Compound  Symmetry  Method  Result
C4H4N4O  P21/c  r2SCAN + SOC  valence spin splitting 0.00 meV; valence spin splitting coefficient α 0.00 eV Å; conduction spin splitting 0.00 meV; conduction spin splitting coefficient α 0.00 eV Å
TiMnCoGa  F-43m  DFT (r2SCAN)  magnetisation 0.96 T; spin polarisation at Fermi level -30 %
Ca2Ni9Ga  Cmmm  DFT (r2SCAN)  electrons per atom (filled shells, Ni 3d) 8.9; band centre from the Fermi level (filled shells, Ni 3d) -1.81 eV; electrons per atom (filled shells, Ga 4s) 1.4; band centre from the Fermi level (filled shells, Ga 4s) -7.23 eV; electrons per atom (filled shells, Ga 4p) 2.7; band centre from the Fermi level (filled shells, Ga 4p) -3.47 eV
Sr2PdZn7  P-4m2  DFT (r2SCAN)  width of hyperbolic range 0.00 eV; mean interband ε2 from 800 to 2500 nm 42